DFT results

## Ca2Co4Si2GeSb [Amm2]
SCAN+rVV10 results
remark: doubtful: it includes the strain energy of another functional's geometry
E_mix (ref. CaCo₂SiGe and CaCo₂SiSb, both I4mm): 10.47 meV atom⁻¹